According to PBE, delta′-LiAl3 (Pm-3m) has an elastic constant C44 of 39.38 GPa, a Poisson's ratio (Hill average) of 0.235, a longitudinal speed of sound in a polycrystal of 7.300 km/s, a transverse speed of sound in a polycrystal of 4.295 km/s and an elastic Debye temperature of 558.9 K.

According to PET-OMAD-S (machine-learned potential), Sr$_{2}$NI (R$\bar{3}$m, no. 166) has an elastic constant C44 of 21.48 GPa, a Poisson's ratio (Hill average) of 0.248, a longitudinal speed of sound in a polycrystal of 3.950 km/s, a transverse speed of sound in a polycrystal of 2.286 km/s and an elastic Debye temperature of 254.9 K.

At the PET-OMAD-S (machine-learned potential) level, TaAs (tantalum arsenide) (Fdd2, no. 43) shows an elastic constant C44 of 90.99 GPa, a highest zone-centre vibration of the computed cell of 276.4 cm⁻¹, a Poisson's ratio (Hill average) of 0.282, a longitudinal speed of sound in a polycrystal of 4.919 km/s, a transverse speed of sound in a polycrystal of 2.712 km/s and an elastic Debye temperature of 349.4 K.

At the MACE-MPA-0 (machine-learned potential) level, Pd$_{2}$GeSi (Pmm2, no. 25) shows an elastic constant C44 of 52.15 GPa, a Poisson's ratio (Hill average) of 0.348, a longitudinal speed of sound in a polycrystal of 4.528 km/s, a transverse speed of sound in a polycrystal of 2.184 km/s and an elastic Debye temperature of 296.5 K.

According to r2SCAN, intermetallic TiWRuAl (F$\bar{4}$3m, no. 216) has an elastic constant C44 of 88.52 GPa, a Drude plasma energy (mean over directions) of 5.261 eV, a resistivity times mean free path, ρλ (mean over directions) of 7.156 10⁻¹⁶ Ω m², a Poisson's ratio (Hill average) of 0.368, a longitudinal speed of sound in a polycrystal of 5.331 km/s and a transverse speed of sound in a polycrystal of 2.439 km/s.

At the PBEsol level, intermetallic Li$_{2}$IrGa (F$\bar{4}$3m, no. 216) shows an elastic constant C44 of 74.32 GPa, a Poisson's ratio (Hill average) of 0.318, a longitudinal speed of sound in a polycrystal of 4.319 km/s, a transverse speed of sound in a polycrystal of 2.230 km/s and an elastic Debye temperature of 316.4 K.

At the PET-OMAD-S (machine-learned potential) level, AgBiTe$_{2}$ (silver bismuth telluride) (R$\bar{3}$m, no. 166) shows an elastic constant C44 of 26.49 GPa, a Poisson's ratio (Hill average) of 0.339, a longitudinal speed of sound in a polycrystal of 2.973 km/s, a transverse speed of sound in a polycrystal of 1.467 km/s and an elastic Debye temperature of 161.2 K.

According to PET-OMat-S (machine-learned potential), TiWCo6 (P-6m2) has an elastic constant C44 of 99.20 GPa, a Poisson's ratio (Hill average) of 0.277, a longitudinal speed of sound in a polycrystal of 5.931 km/s, a transverse speed of sound in a polycrystal of 3.296 km/s and an elastic Debye temperature of 484.3 K.